{"compound": "anatase-type ZrO2", "space_group": "I41/amd", "system": "(001) biaxial strain, ε = +2%", "method": "GW (G0W0 from PBE)", "calculated energy band gap [eV]": 5.38, "observed": "unstrained ZrO2 (phase not stated): band gap 5.6 eV"}